{"compound": "methylated amorphous SiO2 (a model of SiOCH), with 2.8 Si-CH3 and 1.4 OH per nm²", "system": "bis(ethylcyclopentadienyl)ruthenium adsorbed on a full inhibitor layer of hexamethyldisilazane (bound by SiMe3(NHSiMe3) + H* → SiC3H9* + SiC3H11N; 0.7 per nm²), 1.45 nm² cell", "method": "transition-state theory on r2SCAN+rVV10", "remark": "not checked against measurements; one patch of a glass that a learned potential made; the slab may have a lower form; with estimated vibrations", "kB T² d ln k_des/dT for molecular desorption at 250 °C [eV]": 0.60, "log10 of the attempt frequency for molecular desorption in s⁻¹ at 250 °C": 18.2, "150 °C rate constant for desorption as the intact molecule, as log10(k/s⁻¹)": 11.0, "250 °C rate constant for desorption as the intact molecule, as log10(k/s⁻¹)": 12.4}